First-principles data

GaAg2SrS4 (100) (I-42m, tetragonal), 10.1 Å thick layer by DFT-r2SCAN -> mean NN distance 2.412 Å, film thickness t from the outermost nuclear positions 9.455 Å, shortest interatomic contact 2.260 Å
Sn2Rh (I4/mcm, tetragonal), Nb dopant on a Rh site (NbRh), 1/8 substitution by DFT-r2SCAN -> density of states within about 0.4 eV of the Fermi energy 0.382 states/eV per atom
ordered SbSe1.5S0.5 (Cm, monoclinic) by HSE06+D3 -> cell volume per atom 26.9 Å³ per atom
Tl2PdCl6 (111) (Fm-3m, cubic), 11.2 Å thick layer by MGGAC -> conduction band minimum below the vacuum level 5.90 eV
PdPt (P-6m2, hexagonal), neutral antisite Pd on the Pt sublattice (PdPt), 36 atoms per supercell by DFT-PBEsol -> density of states within about 0.4 eV of the Fermi energy 1.731 states/eV per atom
Rh2BaGeP (I4mm, tetragonal) by vdW-DF3-opt1 -> theoretical energy gap 0.00 eV
LaFAt2 (R3m, rhombohedral), Te dopant on an At site (TeAt) (site 1 of 2), 1/14 substitution by DD-r2SCANH -> theoretical largest gap near E_F 2.013 eV, total magnetic moment per cell 1 Bohr magnetons
Pt3Sc2Ca (P4/mmm, tetragonal) by MS-B86bl (remark: doubtful: it includes the strain energy of another functional's geometry) -> ΔH_f -1.10 eV/atom
NbVO4 (010) (Pbcn, orthorhombic), 5.7 Å thick layer by DFT-HSE06 -> theoretical energy gap 1.74 eV
Al3Cu2CoZrSc2 (Amm2, orthorhombic) by DFT (LDA) -> density of states within about 0.2 eV of the Fermi energy 0.990 states/eV per atom
Ir2PuSi2 (P4/nmm, tetragonal) by DFT-PBEsol (remark: not the ground state) -> density of states within about 0.4 eV of the Fermi energy 1.670 states/eV per atom, DOS spin polarization near E_F 70.94 %, largest local magnetic moment (spin contribution) 4.764 Bohr magnetons
MoW2HfSi7As (Amm2, orthorhombic), near pair by r2SCAN+rVV10 -> density of states within about 0.4 eV of the Fermi energy 0.249 states/eV per atom